Computed values

| compound | symmetry | case | method | remark | result |
|---|---|---|---|---|---|
| L12 TiNi3(111) surface | - | 6.2 Å thick | DFT-PBEsol | - | work function 4.9 eV |
| Co3 Ni1 Si8 | Pm-3m, #221 | - | DFT-PBEsol | - | lattice constant a 5.323 Å |
| Al5As4Sb | I-4m2 | (100) surface, 4.1 Å film | DFT-PBEsol | - | mean distance to the nearest neighbour 2.425 Å; distance between the film's outermost nuclei 3.256 Å; shortest distance between two atoms 2.394 Å |
| Al2 Mo3 Nb3 | Pmm2, #25 | Ge(Al) (site 1 of 2), 12.5% Ge-doped | DFT-PBEsol | doubtful | density of states within about 0.4 eV of the Fermi level 0.767 states/eV per atom |